Simulation summary

optB88-vdW gives CoOs$_{5}$ [R32] a density of states N(E) averaged over approximately E$_{F}$ ± 0.4 eV of 0.815 states/eV per atom.
PET-OMat-S (machine-learned potential) predicts that substitutional Al on the Ni site (AlNi) in PtNiSi$_{2}$ [Pmn2$_{1}$] (1 of 8 replaced) has a ΔE$_{sub}$ of 1.4 eV.
PBE+U gives Sr2FePtO6 [P4/mmm] a net magnetic moment μ of 0.5 μ_B/atom.
DFT (r2SCAN) gives Ga substituting for Sn in Si2GeSn [R3m] (1 in 7) (remark: doubtful: it includes the strain energy of another functional's geometry) a ΔE$_{sub}$ of -0.4 eV.
DFT (PBEsol) gives the AlCo(11$\bar{2}$0) surface [P$\bar{6}$m2] (5.4 Å thick film) an electron work function of 4.2 eV.
r²SCAN+D4 predicts that a neutral interstitial O atom (O$_{\mathrm{i}}$) in LaGa$_{2}$ [P6/mmm] (24 atoms/cell) has a density of states N(E) averaged over approximately E$_{F}$ ± 0.4 eV of 0.418 states/eV per atom.
PBE+D3 gives the InGaPAs(010) surface [Cm] (6.2 Å thick film) an ionization potential of 5.4 eV.
LAK predicts that the (11-20) surface of Al2AsSb [R3m] (4.2 Å film) (remark: doubtful: it includes the strain energy of another functional's geometry) has an E$_{surf}$ of 0.6 J m-2.
DFT (PBEsol) gives MnSTe [Pca2$_{1}$] a volume per atom of 17 Å^3/atom.
MACE-MPA-0 (machine-learned potential) gives Sc$_{2}$AlN$_{3}$ [C2/m] a bulk modulus B$_{0}$ of 218 GPa.
GW (G0W0@PBE) gives TiSn$_{2}$GeO$_{8}$ [P$\bar{1}$] a computed band gap of 3.6 eV.
In the lab, the (110) surface of Al (Fm-3m) shows a work function of 4.28 eV (fcc, (110) face). PBEsol+D3(BJ) predicts that the aluminum(110) surface [Fm$\bar{3}$m] (12.8 Å thick film) has an electron work function of 4.2 eV.